First-principles data

| Compound | System | Method | Remark | Result |
|---|---|---|---|---|
| isolated system of one neutral rubidium atom and one neutral platinum atom | lowest electronic state found, relative to the separate atoms | scalar-relativistic MP2 | not checked against measurements | V(r = 0.5 Å) 3377.1 eV; V(r = 0.6 Å) 1796.2 eV; V(r = 0.7 Å) 1037.3 eV; V(r = 0.8 Å) 625.9 eV; V(r = 0.9 Å) 382.1 eV; V(r = 1 Å) 234.9 eV |
| isolated system of one neutral selenium atom and one neutral osmium atom | lowest electronic state found, relative to the separate atoms | scalar-relativistic r²SCAN | not checked against measurements | V(r = 0.8 Å) 526.6 eV; V(r = 0.9 Å) 323.2 eV; V(r = 1 Å) 201.6 eV |
| an isolated pair of neutral Mo and Pt atoms | lowest electronic state found, relative to the separate atoms | scalar-relativistic MP2 | not checked against measurements | V(r = 0.4 Å) 7506.6 eV; V(r = 0.45 Å) 5226.6 eV; V(r = 0.5 Å) 3702.1 eV; V(r = 0.6 Å) 2003.6 eV; V(r = 0.7 Å) 1157.7 eV; V(r = 0.8 Å) 680.6 eV |
| isolated system of one neutral phosphorus atom and one neutral iron atom | lowest electronic state found, relative to the separate atoms | scalar-relativistic MP2 | not checked against measurements | V(r = 0.5 Å) 783.5 eV; V(r = 0.6 Å) 454.1 eV; V(r = 0.7 Å) 270.9 eV; V(r = 0.8 Å) 156.8 eV; V(r = 0.9 Å) 90.67 eV; V(r = 1 Å) 52.05 eV |
| isolated system of one neutral scandium atom and one neutral lutetium atom | lowest electronic state found, relative to the separate atoms | scalar-relativistic CCSD(T) | not checked against measurements; less sure, as one determinant describes the pair poorly | V(r = 2.4 Å) -0.081 eV |
| isolated system of one neutral arsenic atom and one neutral rhenium atom | lowest electronic state found, relative to the separate atoms | scalar-relativistic r²SCAN | not checked against measurements | V(r = 0.8 Å) 494.9 eV; V(r = 0.9 Å) 302.3 eV |
| isolated system of one neutral manganese atom and one neutral tin atom | lowest electronic state found, relative to the separate atoms | scalar-relativistic Hartree-Fock | not checked against measurements | V(r = 2.2 Å) 1.027 eV; V(r = 2.4 Å) -0.112 eV |
| isolated system of one neutral zirconium atom and one neutral tin atom | lowest electronic state found, relative to the separate atoms | scalar-relativistic ωB97M-V | not checked against measurements | V(r = 1.3 Å) 71.07 eV; V(r = 1.4 Å) 48.13 eV; V(r = 1.5 Å) 32.48 eV; V(r = 1.6 Å) 21.56 eV; V(r = 1.8 Å) 9.073 eV; V(r = 2 Å) 2.803 eV |
| isolated system of one neutral silver atom and one neutral antimony atom | lowest electronic state found, relative to the separate atoms | scalar-relativistic ωB97M-V | not checked against measurements | V(r = 2.4 Å) -1.431 eV |
| isolated system of one neutral hydrogen atom and one neutral calcium atom | lowest electronic state found, relative to the separate atoms | scalar-relativistic MP2 | not checked against measurements | V(r = 0.6 Å) 43.19 eV; V(r = 0.7 Å) 27.33 eV; V(r = 0.9 Å) 12.23 eV; V(r = 1 Å) 8.268 eV; V(r = 1.1 Å) 5.423 eV; V(r = 1.2 Å) 3.316 eV |
| isolated system of one neutral vanadium atom and one neutral lead atom | lowest electronic state found, relative to the separate atoms | scalar-relativistic PBE0 | not checked against measurements | V(r = 0.3 Å) 10477.4 eV; V(r = 0.35 Å) 6989.0 eV; V(r = 0.4 Å) 4775.7 eV; V(r = 0.45 Å) 3377.0 eV; V(r = 0.5 Å) 2459.0 eV; V(r = 0.6 Å) 1361.6 eV |
| isolated system of one neutral titanium atom and one neutral rhenium atom | lowest electronic state found, relative to the separate atoms | scalar-relativistic MP2 | not checked against measurements | V(r = 0.4 Å) 4216.0 eV; V(r = 0.45 Å) 2942.1 eV; V(r = 0.5 Å) 2106.8 eV; V(r = 0.6 Å) 1149.4 eV; V(r = 0.7 Å) 647.8 eV; V(r = 0.8 Å) 366.7 eV |
| an isolated pair of neutral Na and K atoms | lowest electronic state found, relative to the separate atoms | scalar-relativistic r²SCAN | not checked against measurements | V(r = 0.4 Å) 1006.2 eV; V(r = 0.45 Å) 751.1 eV; V(r = 0.5 Å) 554.6 eV; V(r = 0.6 Å) 313.4 eV; V(r = 0.7 Å) 190.4 eV; V(r = 0.8 Å) 123.8 eV |
| isolated system of one neutral nitrogen atom and one neutral tantalum atom | lowest electronic state found, relative to the separate atoms | scalar-relativistic PBE0 | not checked against measurements | V(r = 0.2 Å) 8081.7 eV; V(r = 0.25 Å) 4924.2 eV; V(r = 0.3 Å) 3202.7 eV; V(r = 0.35 Å) 2150.4 eV; V(r = 0.4 Å) 1480.9 eV; V(r = 0.45 Å) 1048.5 eV |
| isolated system of one neutral calcium atom and one neutral xenon atom | lowest electronic state found, relative to the separate atoms | scalar-relativistic CCSD(T) | not checked against measurements | V(r = 3.5 Å) 0.201 eV; V(r = 3.75 Å) 0.118 eV; V(r = 4 Å) 0.065 eV; V(r = 4.4 Å) 0.019 eV |
| isolated system of one neutral titanium atom and one neutral iridium atom | lowest electronic state found, relative to the separate atoms | scalar-relativistic LDA | not checked against measurements; lacks spin-orbit coupling, which matters here | V(r = 1 Å) 127.9 eV; V(r = 1.1 Å) 73.54 eV; V(r = 1.2 Å) 40.40 eV; V(r = 1.3 Å) 20.03 eV; V(r = 1.4 Å) 7.559 eV; V(r = 1.5 Å) 0.147 eV |
| an isolated pair of neutral Ni and Mo atoms | lowest electronic state found, relative to the separate atoms | scalar-relativistic PBE0 | not checked against measurements | V(r = 2 Å) -0.446 eV; V(r = 2.2 Å) -1.168 eV |
| isolated system of one neutral rubidium atom and one neutral barium atom | lowest electronic state found, relative to the separate atoms | scalar-relativistic r²SCAN | not checked against measurements | V(r = 0.35 Å) 8051.9 eV; V(r = 0.4 Å) 5510.7 eV; V(r = 0.45 Å) 3928.5 eV; V(r = 0.5 Å) 2908.5 eV; V(r = 0.6 Å) 1695.7 eV; V(r = 0.7 Å) 1005.8 eV |
| an isolated pair of neutral Ca and Tc atoms | lowest electronic state found, relative to the separate atoms | scalar-relativistic PBE0 | not checked against measurements | V(r = 0.25 Å) 9053.2 eV; V(r = 0.3 Å) 6015.2 eV; V(r = 0.35 Å) 4117.4 eV; V(r = 0.4 Å) 2852.6 eV; V(r = 0.45 Å) 2046.2 eV; V(r = 0.5 Å) 1508.7 eV |
| isolated system of one neutral helium atom and one neutral rhenium atom | lowest electronic state found, relative to the separate atoms | scalar-relativistic LDA | not checked against measurements | V(r = 0.1 Å) 9244.3 eV; V(r = 0.125 Å) 6317.3 eV; V(r = 0.15 Å) 4512.8 eV; V(r = 0.2 Å) 2500.4 eV; V(r = 0.25 Å) 1517.4 eV; V(r = 0.3 Å) 991.0 eV |
| isolated system of one neutral rhodium atom and one neutral gold atom | lowest electronic state found, relative to the separate atoms | scalar-relativistic ωB97M-V | not checked against measurements | V(r = 0.4 Å) 7984.0 eV; V(r = 0.45 Å) 5546.8 eV; V(r = 0.5 Å) 3959.0 eV; V(r = 0.6 Å) 2170.6 eV; V(r = 0.7 Å) 1250.3 eV; V(r = 0.8 Å) 730.6 eV |
| Ne–Ne pair (neutral atoms, isolated) | lowest electronic state found, relative to the separate atoms | scalar-relativistic PBE0 | the same calculation in r2SCAN missed its lab check on noble gases' repulsion below 80 eV | V(r = 2.4 Å) 0.046 eV; V(r = 2.6 Å) 0.012 eV |
| an isolated pair of neutral Kr and Cs atoms | lowest electronic state found, relative to the separate atoms | scalar-relativistic ωB97M-V | not checked against measurements | V(r = 0.7 Å) 989.5 eV; V(r = 0.8 Å) 606.0 eV; V(r = 0.9 Å) 390.0 eV; V(r = 1 Å) 263.5 eV; V(r = 1.1 Å) 184.2 eV; V(r = 1.2 Å) 131.1 eV |
| isolated system of one neutral zirconium atom and one neutral barium atom | lowest electronic state found, relative to the separate atoms | scalar-relativistic LDA | not checked against measurements | V(r = 2.4 Å) -1.517 eV; V(r = 2.6 Å) -1.853 eV |